Calculated properties

At the PBEsol ΔSCF on r2SCAN+rVV10 geometries level, a surface Zr atom (bonded to 6 O, and to O of the adsorbate; 1.7 Å below the adsorbate-free surface's top heavy atom) beside intact adsorbed iPrOH on OH-terminated m-ZrO2(-111) (4.5 bridging OH nm⁻²) (coverage 0.75 per nm²) (remark: its lab check passed, but had no case like this; a bond of the surface opens; less sure for a transition metal in a compound) shows a Zr 3d5/2 relative binding energy (substrate line set to zero) of 0.05 eV.